First-principles data

DFT-LDA predicts that TiNbCo2NiAl (C2/m) (remark: doubtful: it includes the strain energy of another functional's geometry) has a formation energy from the elements of -0.4 eV/atom.
r2SCAN meta-GGA gives NbRh (P21/m, No. 11) a formation energy from the elements of -0.5 eV/atom.
r2SCAN meta-GGA gives In2Ga3BAs6 (Pmm2, No. 25) a formation energy from the elements of -0.2 eV/atom.
r2SCAN meta-GGA gives Cd4SnS3Se2 (Imm2, No. 44) a formation energy from the elements of -0.6 eV/atom.
HSE06 hybrid DFT predicts that IrAl2 (Immm, No. 71) (remark: doubtful: it includes the strain energy of another functional's geometry) has a formation energy from the elements of -0.9 eV/atom.
r2SCAN meta-GGA predicts that Ca2Mn4N2AsP (Amm2, No. 38) (remark: not the ground state; doubtful) has a formation energy from the elements of -0.8 eV/atom.
HSE06 hybrid DFT gives Mg3YPd4 (P4/mmm) (remark: doubtful: it includes the strain energy of another functional's geometry) a formation energy from the elements of -0.9 eV/atom.
DFT-LDA gives CsHgInF6 (P312, No. 149) a formation energy from the elements of -2.4 eV/atom.
HSE06 hybrid DFT predicts that Zr2VIn (P4/mmm, No. 123) has a formation energy from the elements of -0.1 eV/atom.
DFT-LDA predicts that Mg4RhCu3 (P4/mmm) has a formation energy from the elements of -0.2 eV/atom.
r2SCAN meta-GGA predicts that Si6SnC2Ge3 (Fmm2, No. 42) has a formation energy from the elements of 0.3 eV/atom.
DFT (PBEsol) predicts that Al3GaSnAs2Se (Cm, No. 8) has a formation energy from the elements of -0.3 eV/atom.